Calculated properties

| Formula | Symmetry | Functional | CBM effective mass [m_0] |
|---|---|---|---|
| LuWN3 | Pm | PBEsol | 0.27 |
| MgCd2HgSe4 | Amm2 | r2SCAN | 0.08 |